Simulation summary

formula	space group	case	theory	remark	result	expt.
Ag	Fm-3m	(111) surface, 9.6 Å film	AM05	doubtful: it includes the strain energy of another functional's geometry	surface formation energy 0.87 J/m2	Ag (Fm-3m): mean surface energy = 1.14 J/m²
α-tin monoxide	-	sheet, 2L	DFT-LDA	-	E_vac − E_CBM 3.95 eV	SnO (P4/nmm): electron affinity = 3.8 eV (printed film about 4 nm thick, UPS)
cadmium selenide (CdSe)	-	(110) film, thickness ≈ 9 Å	DFT (PBE)	-	lattice parameter a 4.373 Å; b-axis lattice constant 6.184 Å; mean nearest-neighbour distance 2.625 Å; thickness d from the bottommost to the topmost atom 6.993 Å	-
Ga3BAs4	P-43m	neutral H interstitial, 32-atom cell	DFT (PBE)	-	net spin magnetisation per cell 1 μB; maximum spin magnetic moment on a single atom 0.225 μB	-
1T-TiSSe	P3m1	-	r2SCAN meta-GGA	-	D(E) averaged from about 0.2 eV below to about 0.2 eV above EF 0.156 states/eV per atom; mean magnitude of the group velocity on the Fermi surface 3.376 10⁵ m/s	-
TaW	Cmmm	iron at the tungsten position (FeW), 6.25% Fe-doped	DFT (PBEsol)	-	lattice parameter a 3.195 Å; b-axis lattice constant 4.565 Å; unit-cell edge length c 4.489 Å; mean dopant–neighbour distance over the 8 closest atoms 2.742 Å; volume change per atom -0.941 %	-
TiNbSi4	F222	(110)-oriented surface, 6.2 Å thick	DFT-LDA	-	calculated bandgap 0.00 eV	-
baddeleyite (zirconia)	-	-	DFT-LDA	doubtful: it includes the strain energy of another functional's geometry	heat of formation -3.88 eV/atom	formation enthalpy = -259 kcal/mol, or -3.74 eV/atom (monoclinic, 298 K)
ordered Si0.25Ge0.75	Imm2	-	PET-OMat-S (machine-learned potential)	-	highest zone-center phonon frequency of the computed cell 377.1 cm⁻¹; ΔE_mix vs. P63/mmc Ge and P63/mmc Si 15.28 meV per atom	-
LuVS4	I41/amd	Mo substituting for V, 1 in 6	DFT (PBEsol)	-	lattice parameter a 8.731 Å; unit-cell edge length c 7.095 Å; mean dopant–neighbour distance over the 4 closest atoms 2.179 Å; volume change per atom 0.665 %	-
PtIr2Au3	P4mm	-	DFT-LDA	-	heat of formation 0.08 eV/atom	-
WTe2	R3m	sheet, 1 layer	rVV10	-	VBM depth below vacuum 4.82 eV	-
barium disilicide (BaSi2)	P6/mmm	-	DFT (PBEsol)	-	D(E) averaged from about 0.4 eV below to about 0.4 eV above EF 0.528 states/eV per atom	-
MgZn2Al2Si3N8	Pm	-	PBE+D3	doubtful: it includes the strain energy of another functional's geometry	heat of formation -0.95 eV/atom	-
ScGaO3	Cm	neutral copper interstitial (Cu_i), 30-atom supercell	DFT (PBE)	-	net spin magnetisation per cell 0.926 μB; maximum spin magnetic moment on a single atom 0.196 μB	-
alpha-titanium	-	(11-20)-oriented surface, 8.8 Å thick	DFT (PBEsol)	-	work function φ 2.52 eV	Ti (hcp, P63/mmc): work function = 4.33 eV
TaSiC2	R3m	(11-20) surface, 4.8 Å film	DFT (PBE)	-	D(E) averaged from about 0.2 eV below to about 0.2 eV above EF 0.276 states/eV per atom	-
Rb2SnClI5	I4mm	-	DFT (PBE)	-	volume 45.4 Å³ per atom	-
β-Ti3Au	-	-	r²SCAN+rVV10	-	D(E) averaged from about 0.4 eV below to about 0.4 eV above EF 1.001 states/eV per atom	-
Re3MoO12	Cmmm	hydrogen at the oxygen position (HO) (site 5 of 7), 4.17% H-doped	DFT-LDA	-	lattice parameter a 7.504 Å; b-axis lattice constant 15.01 Å; unit-cell edge length c 3.748 Å; mean dopant–neighbour distance over the 2 closest atoms 1.896 Å; volume change per atom -0.274 %	-
chalcopyrite copper aluminum diselenide	I-42d	(110)-oriented surface, 6.0 Å thick	r²SCAN+D3(BJ)-ATM	-	surface formation energy 0.55 J/m2	-
SnGe3SeSTe2	Pm	-	DFT (PBE)	-	heat of formation -0.19 eV/atom	-
RuCo6	C2/m	-	DFT (PBEsol)	-	lattice parameter a 7.860 Å; b-axis lattice constant 3.493 Å; unit-cell edge length c 5.532 Å; D_calc 10.04 g/cm3; mean nearest-neighbour distance 2.438 Å; cell angle beta (conventional cell) 97.90 deg	-
CsOs2O6	I41/amd	Cl substituting for O, 1 in 24	DFT (PBEsol)	-	substitution energy 1.08 eV	-